Calculated properties

Q: What does detailed balance with unit sticking on optB88-vdW//rev-vdW-DF2 give for adsorbed HF on Mo(321) (remark: the same calculation in rev-vdW-DF2 missed its lab check on binding energies)?
A: The log10 of the desorption rate constant in s⁻¹ (200 °C) is 8.8, the log10 of the desorption rate constant in s⁻¹ (300 °C) is 9.8 and the log10 of the desorption rate constant in s⁻¹ (400 °C) is 10.5.

Q: What does detailed balance with unit sticking on r2SCAN+rVV10//rev-vdW-DF2 give for PH3 adsorbed on Cu(111) (remark: the same calculation in rev-vdW-DF2 missed its lab check on binding energies)?
A: The log10 of the desorption rate constant in s⁻¹ (200 °C) is 5.2, the log10 of the desorption rate constant in s⁻¹ (300 °C) is 6.8 and the log10 of the desorption rate constant in s⁻¹ (400 °C) is 7.9.

Task: estimate the detailed balance with unit sticking on RPBE//rev-vdW-DF2 result for adsorbed Al(CH₃)F₂ on W(110) (remark: the same calculation in rev-vdW-DF2 missed its lab check on binding energies; some starts fell apart, so it may be short-lived).
Answer: log10 of the desorption rate constant in s⁻¹ (200 °C) 6.2, log10 of the desorption rate constant in s⁻¹ (300 °C) 8.1 and log10 of the desorption rate constant in s⁻¹ (400 °C) 9.4

Q: What does detailed balance with unit sticking on rev-vdW-DF2 give for cyclo[CH2CH2CH2CH2CH2CH2] adsorbed on N/Ti-terminated TiN(100) (remark: this method missed its lab check on binding energies)?
A: The log10 of the desorption rate constant in s⁻¹ (200 °C) is 10.6, the log10 of the desorption rate constant in s⁻¹ (300 °C) is 11.3 and the log10 of the desorption rate constant in s⁻¹ (400 °C) is 11.8.

Q: What does detailed balance with unit sticking on rev-vdW-DF2 give for the AlH(CH₃)₂ adsorbate on the Al/Rh-terminated RhAl(110) facet (remark: this method missed its lab check on binding energies; a bond is so stretched that an adsorbate may be little more than its pieces)?
A: The log10 of the desorption rate constant in s⁻¹ (200 °C) is -8.3, the log10 of the desorption rate constant in s⁻¹ (300 °C) is -4.0 and the log10 of the desorption rate constant in s⁻¹ (400 °C) is -1.0.

Q: What does detailed balance with unit sticking on r2SCAN+rVV10//rev-vdW-DF2 give for C2H6 adsorbed on Ru(0001) (remark: the same calculation in rev-vdW-DF2 missed its lab check on binding energies)?
A: The log10 of the desorption rate constant in s⁻¹ (200 °C) is 10.5, the log10 of the desorption rate constant in s⁻¹ (300 °C) is 11.0 and the log10 of the desorption rate constant in s⁻¹ (400 °C) is 11.4.

Q: What does detailed balance with unit sticking on optB88-vdW//rev-vdW-DF2 give for CH3NCH2 adsorbed on Ni/Si-terminated NiSi(111) (remark: the same calculation in rev-vdW-DF2 missed its lab check on binding energies)?
A: The log10 of the desorption rate constant in s⁻¹ (200 °C) is -6.5, the log10 of the desorption rate constant in s⁻¹ (300 °C) is -2.2 and the log10 of the desorption rate constant in s⁻¹ (400 °C) is 0.8.

Q: What does detailed balance with unit sticking on RPBE//rev-vdW-DF2 give for HfCl₃ adsorbed on the Si-terminated HfSi(210) surface (b < c < a) (remark: the same calculation in rev-vdW-DF2 missed its lab check on binding energies)?
A: The log10 of the desorption rate constant in s⁻¹ (200 °C) is -9.4, the log10 of the desorption rate constant in s⁻¹ (300 °C) is -4.7 and the log10 of the desorption rate constant in s⁻¹ (400 °C) is -1.5.

Q: What does detailed balance with unit sticking on rev-vdW-DF2 give for adsorbed C₂H₂ on Rh(211) (remark: this method missed its lab check on binding energies)?
A: The log10 of the desorption rate constant in s⁻¹ (200 °C) is -16.0, the log10 of the desorption rate constant in s⁻¹ (300 °C) is -10.2 and the log10 of the desorption rate constant in s⁻¹ (400 °C) is -6.2.

Q: What does detailed balance with unit sticking on rev-vdW-DF2 give for a SiHBr₃ surface species on tetragonal MoSi₂(110) with Mo and Si in the outermost layer (remark: this method missed its lab check on binding energies)?
A: The log10 of the desorption rate constant in s⁻¹ (200 °C) is -8.0, the log10 of the desorption rate constant in s⁻¹ (300 °C) is -3.7 and the log10 of the desorption rate constant in s⁻¹ (400 °C) is -0.7.

Q: What does detailed balance with unit sticking on r2SCAN+rVV10//rev-vdW-DF2 give for CH₃CHO on δ-Ni₂Si(100), Ni-terminated, in the b < a < c axis setting (remark: the same calculation in rev-vdW-DF2 missed its lab check on binding energies)?
A: The log10 of the desorption rate constant in s⁻¹ (200 °C) is 5.5, the log10 of the desorption rate constant in s⁻¹ (300 °C) is 7.3 and the log10 of the desorption rate constant in s⁻¹ (400 °C) is 8.6.

Task: estimate the detailed balance with unit sticking on rev-vdW-DF2 result for Al(CH3CH(CH2)CH3)2(Me-amd) adsorbed on Al-terminated θ-CuAl2(001) (Me-amd: N,N'-dimethylacetamidinate) (remark: this method missed its lab check on binding energies).
Answer: log10 of the desorption rate constant in s⁻¹ (200 °C) 2.0, log10 of the desorption rate constant in s⁻¹ (300 °C) 5.5 and log10 of the desorption rate constant in s⁻¹ (400 °C) 8.0

Task: estimate the detailed balance with unit sticking on r2SCAN+rVV10//rev-vdW-DF2 result for SiBrI₃ adsorbed on the Si-terminated NbSi₂(101̄2) surface (remark: the same calculation in rev-vdW-DF2 missed its lab check on binding energies).
Answer: log10 of the desorption rate constant in s⁻¹ (200 °C) 9.3, log10 of the desorption rate constant in s⁻¹ (300 °C) 10.6 and log10 of the desorption rate constant in s⁻¹ (400 °C) 11.4

Q: What does detailed balance with unit sticking on RPBE//rev-vdW-DF2 give for atomic chlorine adsorbed on Ti₅Si₃(0001) exposing both Si and Ti atoms (remark: the same calculation in rev-vdW-DF2 missed its lab check on binding energies; its magnetic state may differ from rev-vdW-DF2's; the program warned about an electronic state)?
A: The log10 of the desorption rate constant in s⁻¹ (200 °C) is -32.2, the log10 of the desorption rate constant in s⁻¹ (300 °C) is -24.1 and the log10 of the desorption rate constant in s⁻¹ (400 °C) is -18.3.

Task: estimate the detailed balance with unit sticking on rev-vdW-DF2 result for AlH2(iPr-amd) adsorbed on Co(0001) (iPr-amd: N,N'-diisopropylacetamidinate) (remark: this method missed its lab check on binding energies).
Answer: log10 of the desorption rate constant in s⁻¹ (200 °C) -2.6, log10 of the desorption rate constant in s⁻¹ (300 °C) 1.3 and log10 of the desorption rate constant in s⁻¹ (400 °C) 4.0

Q: What does detailed balance with unit sticking on RPBE//rev-vdW-DF2 give for MoI₄ adsorbed on the Si-terminated Mo₅Si₃(110) surface (remark: the same calculation in rev-vdW-DF2 missed its lab check on binding energies; some starts fell apart, so it may be short-lived)?
A: The log10 of the desorption rate constant in s⁻¹ (200 °C) is 1.1, the log10 of the desorption rate constant in s⁻¹ (300 °C) is 4.1 and the log10 of the desorption rate constant in s⁻¹ (400 °C) is 6.2.

Q: What does detailed balance with unit sticking on rev-vdW-DF2 give for atomic F adsorbed on N-terminated ε-TaN(10-11) (remark: this method missed its lab check on binding energies)?
A: The log10 of the desorption rate constant in s⁻¹ (200 °C) is -51.7, the log10 of the desorption rate constant in s⁻¹ (300 °C) is -40.2 and the log10 of the desorption rate constant in s⁻¹ (400 °C) is -32.1.

Q: What does detailed balance with unit sticking on optB88-vdW//rev-vdW-DF2 give for Si(CH₃)₃(OC(CH₃)(CHC(CH₃)(O)))/Ir(111) (remark: the same calculation in rev-vdW-DF2 missed its lab check on binding energies)?
A: The log10 of the desorption rate constant in s⁻¹ (200 °C) is -2.5, the log10 of the desorption rate constant in s⁻¹ (300 °C) is 1.6 and the log10 of the desorption rate constant in s⁻¹ (400 °C) is 4.4.

Task: estimate the detailed balance with unit sticking on rev-vdW-DF2 result for AlH2(N(CH3)2) adsorbed on Al-terminated Al3Ta(110) (remark: this method missed its lab check on binding energies).
Answer: log10 of the desorption rate constant in s⁻¹ (200 °C) -7.2, log10 of the desorption rate constant in s⁻¹ (300 °C) -2.8 and log10 of the desorption rate constant in s⁻¹ (400 °C) 0.3

Q: What does detailed balance with unit sticking on r2SCAN+rVV10//rev-vdW-DF2 give for CH3CN adsorbed on Co/Si-terminated CoSi(100) (remark: the same calculation in rev-vdW-DF2 missed its lab check on binding energies; the slab's lower magnetic state isn't used)?
A: The log10 of the desorption rate constant in s⁻¹ (200 °C) is 0.9, the log10 of the desorption rate constant in s⁻¹ (300 °C) is 3.6 and the log10 of the desorption rate constant in s⁻¹ (400 °C) is 5.5.

Q: What does detailed balance with unit sticking on r2SCAN+rVV10//rev-vdW-DF2 give for AlFI2 adsorbed on Al-terminated Al3Ti(110) (remark: the same calculation in rev-vdW-DF2 missed its lab check on binding energies)?
A: The log10 of the desorption rate constant in s⁻¹ (200 °C) is -8.8, the log10 of the desorption rate constant in s⁻¹ (300 °C) is -4.3 and the log10 of the desorption rate constant in s⁻¹ (400 °C) is -1.1.

Q: What does detailed balance with unit sticking on RPBE//rev-vdW-DF2 give for the CH₂CHCCH adsorbate on the Al/Ir-terminated IrAl(110) facet (remark: the same calculation in rev-vdW-DF2 missed its lab check on binding energies)?
A: The log10 of the desorption rate constant in s⁻¹ (200 °C) is 1.1, the log10 of the desorption rate constant in s⁻¹ (300 °C) is 4.3 and the log10 of the desorption rate constant in s⁻¹ (400 °C) is 6.5.

Q: What does detailed balance with unit sticking on rev-vdW-DF2 give for surface-bound NO on silicon-terminated C54-TiSi₂(111) (remark: this method missed its lab check on binding energies)?
A: The log10 of the desorption rate constant in s⁻¹ (200 °C) is -10.7, the log10 of the desorption rate constant in s⁻¹ (300 °C) is -5.8 and the log10 of the desorption rate constant in s⁻¹ (400 °C) is -2.4.

Q: What does detailed balance with unit sticking on rev-vdW-DF2 give for C2H6 adsorbed on Ni(111) (remark: this method missed its lab check on binding energies)?
A: The log10 of the desorption rate constant in s⁻¹ (200 °C) is 11.7, the log10 of the desorption rate constant in s⁻¹ (300 °C) is 12.0 and the log10 of the desorption rate constant in s⁻¹ (400 °C) is 12.2.